Q: What does Boltzmann equation in r²SCAN give for Ba3 Mo2 O9 (space group R-3c)?
A: The share of the lattice thermal conductivity that is tunnelling between modes at 300 K by the Boltzmann equation in r2SCAN is 38.68 %, the ratio of the best direction's lattice thermal conductivity to the worst's at 300 K by the Boltzmann equation in r2SCAN is 1.28, the lattice thermal conductivity in its worst direction at 300 K by the Boltzmann equation in r2SCAN is 1.08 W/(m K), the mean width of the phonons, as a share of their frequency, at 300 K by the Boltzmann equation in r2SCAN is 6.74 % and the mean lattice thermal conductivity at 300 K by the Boltzmann equation in r2SCAN is 1.18 W/(m K).

Q: What does Boltzmann equation in r²SCAN give for Cu2 Mg1 Se4 Si1 (space group Pmn21)?
A: The share of the lattice thermal conductivity that is tunnelling between modes at 300 K by the Boltzmann equation in r2SCAN is 3.63 %, the ratio of the best direction's lattice thermal conductivity to the worst's at 300 K by the Boltzmann equation in r2SCAN is 1.21, the lattice thermal conductivity in r2SCAN at 300 K in the worst direction is 3.08 W/(m K), the mean width of the phonons, as a share of their frequency, at 300 K by the Boltzmann equation in r2SCAN is 2.35 % and the mean lattice thermal conductivity at 300 K by the Boltzmann equation in r2SCAN is 3.52 W/(m K).

Task: estimate the Boltzmann equation in r²SCAN result for ScAlCO (space group P63mc).
Answer: share of the lattice thermal conductivity that is tunnelling between modes at 300 K by the Boltzmann equation in r2SCAN 0.59 %, ratio of the lattice thermal conductivity in r2SCAN at 300 K in the best direction to that in the worst 1.17, lattice thermal conductivity in r2SCAN at 300 K in the worst direction 23.81 W/(m K), mean width of the phonons, as a share of their frequency, in r2SCAN at 300 K 0.9 % and mean lattice thermal conductivity at 300 K by the Boltzmann equation in r2SCAN 26.45 W/(m K)

Task: estimate the Boltzmann equation in r²SCAN+rVV10 result for In2 Se1 Te1 (space group P-6m2).
Answer: share of the lattice thermal conductivity that is tunnelling between modes at 300 K by the Boltzmann equation in r2SCAN 0.57 %, ratio of the best direction's lattice thermal conductivity to the worst's at 300 K by the Boltzmann equation in r2SCAN 11.25, lattice thermal conductivity in its worst direction at 300 K by the Boltzmann equation in r2SCAN 0.68 W/(m K), mean width of the phonons, as a share of their frequency, at 300 K by the Boltzmann equation in r2SCAN 1.05 % and mean lattice thermal conductivity at 300 K by the Boltzmann equation in r2SCAN 5.36 W/(m K)

Task: estimate the Boltzmann equation in r²SCAN result for Ag1 O8 Ta3 (space group Ibam).
Answer: share of the lattice thermal conductivity that is tunnelling between modes at 300 K by the Boltzmann equation in r2SCAN 24.56 %, ratio of the best direction's lattice thermal conductivity to the worst's at 300 K by the Boltzmann equation in r2SCAN 1.40, lattice thermal conductivity in its worst direction at 300 K by the Boltzmann equation in r2SCAN 2.73 W/(m K), mean width of the phonons, as a share of their frequency, at 300 K by the Boltzmann equation in r2SCAN 3.27 %, mean lattice thermal conductivity at 300 K by the Boltzmann equation in r2SCAN 3.13 W/(m K) and mean lattice thermal conductivity in r2SCAN at 300 K in grains of 20 nm 2.39 W/(m K)

Task: estimate the Boltzmann equation in r²SCAN result for Ba1 Te4 Y2 (space group Pnma).
Answer: share of the lattice thermal conductivity that is tunnelling between modes at 300 K by the Boltzmann equation in r2SCAN 10.94 %, ratio of the best direction's lattice thermal conductivity to the worst's at 300 K by the Boltzmann equation in r2SCAN 2.38, lattice thermal conductivity in its worst direction at 300 K by the Boltzmann equation in r2SCAN 1.06 W/(m K), mean width of the phonons, as a share of their frequency, in r2SCAN at 300 K 1.4 % and mean lattice thermal conductivity at 300 K by the Boltzmann equation in r2SCAN 1.62 W/(m K)

Q: What does Boltzmann equation in r²SCAN give for Hf1 Mg1 O3 (space group R3c)?
A: The share of the lattice thermal conductivity that is tunnelling between modes at 300 K by the Boltzmann equation in r2SCAN is 2.29 %, the ratio of the best direction's lattice thermal conductivity to the worst's at 300 K by the Boltzmann equation in r2SCAN is 1.19, the lattice thermal conductivity in its worst direction at 300 K by the Boltzmann equation in r2SCAN is 11.36 W/(m K), the mean width of the phonons, as a share of their frequency, at 300 K by the Boltzmann equation in r2SCAN is 1.33 % and the mean lattice thermal conductivity in r2SCAN at 300 K is 12.08 W/(m K).

Task: estimate the Boltzmann equation in r²SCAN result for Ba2 O16 Zr7 (space group R-3).
Answer: share of the lattice thermal conductivity that is tunnelling between modes at 300 K by the Boltzmann equation in r2SCAN 13.84 %, ratio of the best direction's lattice thermal conductivity to the worst's at 300 K by the Boltzmann equation in r2SCAN 1.33, lattice thermal conductivity in its worst direction at 300 K by the Boltzmann equation in r2SCAN 4.46 W/(m K), mean width of the phonons, as a share of their frequency, at 300 K by the Boltzmann equation in r2SCAN 2.55 %, mean lattice thermal conductivity at 300 K by the Boltzmann equation in r2SCAN 4.95 W/(m K) and mean lattice thermal conductivity in r2SCAN at 300 K in grains of 20 nm 2.28 W/(m K)